Task: estimate the r²SCAN+rVV10 shifted to the HSE06 gap result for monoclinic potassium hexabromotellurate(IV).
Answer: n(0) 2.19, ε_∞ 4.79, refractive index at 589 nm 2.39, optical anisotropy Δn in the long-wavelength limit 0.007, refractive-index anisotropy at 589 nm 0.008 and constringence 6.5

Task: estimate the r²SCAN+rVV10 shifted to the HSE06 gap result for C10H15N5O4 (No. 4).
Answer: n(0) 1.72, ε_∞ 2.97, refractive index at 589 nm 1.76, optical anisotropy Δn in the long-wavelength limit 0.306, refractive-index anisotropy at 589 nm 0.346 and constringence 27

Task: estimate the r²SCAN+rVV10 shifted to the HSE06 gap result for thallium magnesium uranium selenide (Tl3Mg2USe6) (No. 12).
Answer: n(0) 2.92, ε_∞ 8.55, refractive index at 589 nm 3.47, optical anisotropy Δn in the long-wavelength limit 0.214, refractive-index anisotropy at 589 nm 0.410 and direct absorption onset at α = 1 μm⁻¹ 1.87 eV

Task: estimate the r²SCAN shifted to the HSE06 gap result for Os2VNbLi2Ge2 (No. 115).
Answer: n(0) 4.84, ε_∞ 23.4, refractive index at 589 nm 5.08, optical anisotropy Δn in the long-wavelength limit 0.007, refractive-index anisotropy at 589 nm 1.046 and direct absorption onset at α = 1 μm⁻¹ 1.50 eV

Task: estimate the r²SCAN+rVV10 shifted to the HSE06 gap result for thallium cerium plutonium sulfide (Tl2CePuS4) (No. 10).
Answer: n(0) 2.37, ε_∞ 5.63, refractive index at 589 nm 2.47, optical anisotropy Δn in the long-wavelength limit 0.049, refractive-index anisotropy at 589 nm 0.079 and direct absorption onset at α = 1 μm⁻¹ 2.63 eV

Q: What does r²SCAN shifted to the HSE06 gap give for CsRb2K2ReO6 (C2/m)?
A: The n(0) is 1.94, the ε_∞ is 3.77, the refractive index at 589 nm is 2.02, the optical anisotropy Δn in the long-wavelength limit is 0.050, the refractive-index anisotropy at 589 nm is 0.068 and the constringence is 16.

Q: What does r²SCAN shifted to the HSE06 gap give for calcium titanium iridium oxide (CaTiIrO6) (No. 163)?
A: The n(0) is 2.46, the ε_∞ is 6.07, the refractive index at 589 nm is 3.07, the optical anisotropy Δn in the long-wavelength limit is 0.356, the refractive-index anisotropy at 589 nm is 0.852 and the direct absorption onset at α = 1 μm⁻¹ is 2.11 eV.

Q: What does r²SCAN+U shifted to the HSE06 gap give for lithium nickel iron oxide (Li3Ni3FeO8) (No. 2)?
A: The n(0) is 2.42, the ε_∞ is 5.86, the refractive index at 589 nm is 2.71, the optical anisotropy Δn in the long-wavelength limit is 0.386, the refractive-index anisotropy at 589 nm is 0.527 and the direct absorption onset at α = 1 μm⁻¹ is 2.38 eV.

Task: estimate the r²SCAN+U shifted to the HSE06 gap result for MgZnMoO4 (Imma).
Answer: n(0) 2.14, ε_∞ 4.56, refractive index at 589 nm 2.30, optical anisotropy Δn in the long-wavelength limit 0.199, refractive-index anisotropy at 589 nm 0.399 and direct absorption onset at α = 1 μm⁻¹ 1.93 eV

Q: What does r²SCAN+rVV10 shifted to the HSE06 gap give for Ba2NAt (R-3m)?
A: The n(0) is 2.37, the ε_∞ is 5.62, the refractive index at 589 nm is 2.59, the optical anisotropy Δn in the long-wavelength limit is 0.019, the refractive-index anisotropy at 589 nm is 0.022 and the direct absorption onset at α = 1 μm⁻¹ is 2.39 eV.

Q: What does r²SCAN shifted to the HSE06 gap give for In2Ba2Si3O10S (No. 29)?
A: The n(0) is 1.81, the ε_∞ is 3.27, the refractive index at 589 nm is 1.84, the optical anisotropy Δn in the long-wavelength limit is 0.038, the refractive-index anisotropy at 589 nm is 0.043 and the constringence is 41.

Task: estimate the r²SCAN shifted to the HSE06 gap result for yttrium silver sulfide (YAg5S4) (No. 71).
Answer: n(0) 2.73, ε_∞ 7.47, refractive index at 589 nm 3.03, optical anisotropy Δn in the long-wavelength limit 0.022, refractive-index anisotropy at 589 nm 0.247 and direct absorption onset at α = 1 μm⁻¹ 1.35 eV

Task: estimate the r²SCAN+rVV10 shifted to the HSE06 gap result for K2AgPS4 (P-1).
Answer: n(0) 2.08, ε_∞ 4.32, refractive index at 589 nm 2.16, optical anisotropy Δn in the long-wavelength limit 0.068, refractive-index anisotropy at 589 nm 0.082 and constringence 19

Task: estimate the r²SCAN shifted to the HSE06 gap result for lithium cerium uranium sulfide (Li3Ce2US6) (No. 12).
Answer: n(0) 2.75, ε_∞ 7.55, refractive index at 589 nm 2.17, optical anisotropy Δn in the long-wavelength limit 0.605, refractive-index anisotropy at 589 nm 0.350 and direct absorption onset at α = 1 μm⁻¹ 0.96 eV

Q: What does r²SCAN+rVV10 shifted to the HSE06 gap give for C7H13N3 (No. 2)?
A: The n(0) is 1.66, the ε_∞ is 2.77, the refractive index at 589 nm is 1.68, the optical anisotropy Δn in the long-wavelength limit is 0.140, the refractive-index anisotropy at 589 nm is 0.153 and the constringence is 48.

In experiments on Y3KF10 (Fm-3m), the refractive index is 1.4856 (cubic, at 600 nm, 300 K).
Task: estimate the r²SCAN shifted to the HSE06 gap result for cubic Y3KF10.
Answer: n(0) 1.50, ε_∞ 2.26, refractive index at 589 nm 1.51, constringence 100, direct absorption onset at α = 1 μm⁻¹ 9.47 eV and calculated optical absorption onset relative to E_g 0.30 eV

Task: estimate the r²SCAN shifted to the HSE06 gap result for Al3Ca3SbSi2O14 (No. 150).
Answer: n(0) 1.69, ε_∞ 2.86, refractive index at 589 nm 1.71, optical anisotropy Δn in the long-wavelength limit 0.007, refractive-index anisotropy at 589 nm 0.006 and constringence 64

Q: What does r²SCAN shifted to the HSE06 gap give for scandium gallium molybdenum oxide (ScGaMoO6) (No. 102)?
A: The n(0) is 2.35, the ε_∞ is 5.51, the refractive index at 589 nm is 2.47, the optical anisotropy Δn in the long-wavelength limit is 0.086, the refractive-index anisotropy at 589 nm is 0.078 and the constringence is 13.

Task: estimate the r²SCAN+rVV10 shifted to the HSE06 gap result for CeSCl (No. 14).
Answer: n(0) 2.01, ε_∞ 4.05, refractive index at 589 nm 2.06, optical anisotropy Δn in the long-wavelength limit 0.097, refractive-index anisotropy at 589 nm 0.113 and constringence 25

Task: estimate the r²SCAN shifted to the HSE06 gap result for Bi3AsO7 (No. 20).
Answer: n(0) 2.40, ε_∞ 5.77, refractive index at 589 nm 2.51, optical anisotropy Δn in the long-wavelength limit 0.044, refractive-index anisotropy at 589 nm 0.049 and constringence 16

Task: estimate the r²SCAN+rVV10 shifted to the HSE06 gap result for cesium rubidium tin iodide (CsRbSnI4) (No. 107).
Answer: n(0) 2.38, ε_∞ 5.67, refractive index at 589 nm 2.42, optical anisotropy Δn in the long-wavelength limit 0.472, refractive-index anisotropy at 589 nm 0.354 and direct absorption onset at α = 1 μm⁻¹ 1.17 eV

Task: estimate the r²SCAN+rVV10 shifted to the HSE06 gap result for ReHgO4Cl (No. 12).
Answer: n(0) 1.96, ε_∞ 3.86, refractive index at 589 nm 2.02, optical anisotropy Δn in the long-wavelength limit 0.140, refractive-index anisotropy at 589 nm 0.155 and constringence 26

Task: estimate the r²SCAN shifted to the HSE06 gap with spin–orbit coupling result for calcium bismuth tantalum oxide (Ca2BiTaO6) (No. 148).
Answer: n(0) 2.22, ε_∞ 4.92, refractive index at 589 nm 2.33, optical anisotropy Δn in the long-wavelength limit 0.044, refractive-index anisotropy at 589 nm 0.034 and constringence 13

Q: What does r²SCAN shifted to the HSE06 gap with spin–orbit coupling give for BiZnF5 (C2/c)?
A: The n(0) is 1.64, the ε_∞ is 2.69, the refractive index at 589 nm is 1.67, the optical anisotropy Δn in the long-wavelength limit is 0.028, the refractive-index anisotropy at 589 nm is 0.026 and the constringence is 29.

Task: estimate the r²SCAN+rVV10 shifted to the HSE06 gap result for C30H14CuF8O4 (P-1).
Answer: n(0) 1.75, ε_∞ 3.06, refractive index at 589 nm 1.79, optical anisotropy Δn in the long-wavelength limit 0.232, refractive-index anisotropy at 589 nm 0.269 and constringence 23

Task: estimate the r²SCAN shifted to the HSE06 gap result for thallium silver molybdenum oxide (Tl3AgMo2O8) (No. 164).
Answer: n(0) 2.16, ε_∞ 4.66, refractive index at 589 nm 2.23, optical anisotropy Δn in the long-wavelength limit 0.029, refractive-index anisotropy at 589 nm 0.027 and constringence 22

Q: What does r²SCAN+U shifted to the HSE06 gap give for thallium magnesium cobalt fluoride (Tl2MgCoF6) (No. 225)?
A: The n(0) is 1.77, the ε_∞ is 3.15, the refractive index at 589 nm is 1.80, the constringence is 39, the direct absorption onset at α = 1 μm⁻¹ is 5.57 eV and the calculated optical absorption onset relative to E_g is 0.57 eV.

Task: estimate the r²SCAN+rVV10 shifted to the HSE06 gap result for Pb2Cs3Br4Cl3 (No. 44).
Answer: n(0) 1.91, ε_∞ 3.65, refractive index at 589 nm 2.01, optical anisotropy Δn in the long-wavelength limit 0.097, refractive-index anisotropy at 589 nm 0.154 and direct absorption onset at α = 1 μm⁻¹ 2.74 eV

Task: estimate the r²SCAN shifted to the HSE06 gap result for lanthanum hafnium tantalum oxide (LaHfTa3O11) (No. 5).
Answer: n(0) 2.07, ε_∞ 4.30, refractive index at 589 nm 2.12, optical anisotropy Δn in the long-wavelength limit 0.012, refractive-index anisotropy at 589 nm 0.014 and constringence 33

Task: estimate the r²SCAN+rVV10 shifted to the HSE06 gap result for cesium beryllium arsenide (CsBeAs) (No. 12).
Answer: n(0) 2.42, ε_∞ 5.87, refractive index at 589 nm 2.70, optical anisotropy Δn in the long-wavelength limit 0.423, refractive-index anisotropy at 589 nm 0.681 and direct absorption onset at α = 1 μm⁻¹ 2.65 eV

Q: What does r²SCAN+rVV10 shifted to the HSE06 gap give for CsLa2CuTeS3 (Cmcm)?
A: The n(0) is 2.40, the ε_∞ is 5.76, the refractive index at 589 nm is 2.57, the optical anisotropy Δn in the long-wavelength limit is 0.103, the refractive-index anisotropy at 589 nm is 0.153 and the direct absorption onset at α = 1 μm⁻¹ is 3.12 eV.

Q: What does r²SCAN shifted to the HSE06 gap with spin–orbit coupling give for Y2PoO2 (I4/mmm)?
A: The n(0) is 2.73, the ε_∞ is 7.45, the refractive index at 589 nm is 3.03, the optical anisotropy Δn in the long-wavelength limit is 0.378, the refractive-index anisotropy at 589 nm is 0.568 and the direct absorption onset at α = 1 μm⁻¹ is 1.72 eV.